Simulation summary

[PBEsol] AuLi4 (space group I4/m): formation enthalpy = -0.30 eV/atom
[HSE06] CuTa2Sb3 (space group P-4m2, tetragonal) (remark: doubtful: it includes the strain energy of another functional's geometry): formation enthalpy = -0.14 eV/atom
[vdW-DF3-opt2] ScHfPt4Si2 (space group Amm2, orthorhombic): formation enthalpy = -1.09 eV/atom
[PET-OMat-S (machine-learned potential)] YHf4Ni5 (space group P4/mmm): formation enthalpy = -0.43 eV/atom
[TM] CoMn2TaO6 (space group P1, triclinic) (remark: doubtful: it includes the strain energy of another functional's geometry): formation enthalpy = -1.91 eV/atom
[PBEsol] W17O47 (space group P2/m, monoclinic): formation enthalpy = -2.22 eV/atom
[r2SCAN] VTa2SiC4 (space group R3m, rhombohedral): formation enthalpy = -0.27 eV/atom
[PET-MAD-S 1.6 (machine-learned potential)] Mg4Pd3Zn (space group R-3m, rhombohedral): formation enthalpy = -0.58 eV/atom